ordered PbZr0.5Ti0.5O3 [P4/mmm]
functional: GGA-PBE
calculated smallest direct gap: 2.266 eV

1T-tin disulfide, (0001) plane strained biaxially by +0.8%
functional: PBE+D3(BJ)
calculated band gap: 1.15 eV
measured: SnS2 (P-3m1): band gap = 2.28 eV (single crystal, p-type, halogen-free vapor transport, 5% excess sulfur)